DFT results

Ru2HfSi (space group Cmcm) / r2SCAN meta-GGA / average interband ε₂ between 800 and 2500 nm 20
Bi3W2SbO12 (space group P1) / r2SCAN meta-GGA / G 44.4 GPa / tensile modulus 105 GPa / Poisson's ratio (μ) 0.18 / mass per unit volume 8.69 g/cm3 / modulus of hydrostatic compression 54.2 GPa / universal elastic anisotropy (A_U) 1.1
HgZnCoF6 (space group #163) / r²SCAN+U shifted to the HSE06 gap / static refractive index n(0) 1.63 / high-frequency dielectric constant 2.65 / real part of the complex refractive index at 589 nm 1.66 / birefringence Δn at long wavelengths 0.016 / birefringence at 589 nm 0.018 / direct absorption edge (α = 1 μm⁻¹) 3.70 eV
Li2CuRhO4 (space group #10) / r2SCAN meta-GGA / mean Cu spin moment together with the spin it induces in its surroundings 0.67 Bohr magnetons / mean Rh spin moment together with the spin it induces in its surroundings 0.67 Bohr magnetons